When orthorhombic Nb<sub>3</sub>Co<sub>4</sub>Ge<sub>4</sub> (Immm) (lattice fixed to that of Hf<sub>3</sub>Co<sub>4</sub>Ge<sub>4</sub>) is calculated with r2SCAN, the DOS near E<sub>F</sub> (about ±0.4 eV) is 0.682 states/eV per atom, the shear modulus (VRH average) is 83.46 GPa, the VRH Young's modulus is 213.8 GPa, the Poisson's ratio (Hill) is 0.281, the polycrystalline longitudinal sound velocity is 5.716 km s⁻¹ and the speed of sound (shear waves, polycrystal) is 3.154 km s⁻¹.
When orthorhombic MgInH<sub>5</sub> (Immm) is calculated with PBEsol, the median of the optical transition energies is 5.111 eV and the hole effective mass (harmonic mean over directions) is 0.577 m_0.
When InGa7Se5S3 (P3m1) (-3% biaxial strain in the (0001) plane) is calculated with HSE06+D3, the average volume per atom is 23.4 Å3/atom.
We ran r2SCAN on PrScSb (I4/mmm) and found that its E<sub>form</sub> is -1.16 eV/atom.
When tetragonal Ir<sub>3</sub>Pt<sub>4</sub>Cu (P4/mmm) (lattice fixed to that of Co<sub>3</sub>Pt<sub>4</sub>Cu) is calculated with MACE-MPA-0 (machine-learned potential), the elastic stiffness constant C<sub>44</sub> is 208.7 GPa, the Poisson's ratio (Hill) is 0.338, the polycrystalline longitudinal sound velocity is 5.528 km s⁻¹, the speed of sound (shear waves, polycrystal) is 2.734 km s⁻¹ and the θ<sub>D</sub>^el is 382.8 K.
We ran PET-MAD-S 1.6 (machine-learned potential) on hexagonal Ba<sub>2</sub>CuAgSb<sub>2</sub> (P-6m2) and found that its E<sub>form</sub> is -0.89 eV/atom.
We ran HSE06+D3(BJ) on rhombohedral CS<sub>2</sub> (R-3c) and found that its calculated smallest valence-to-conduction band gap at the same k-point is 3.913 eV.
We ran r2SCAN on VS2H (R3m) (+2% uniaxial strain along [1-100]) and found that its hole effective mass (harmonic mean over directions) is 1.475 m_0.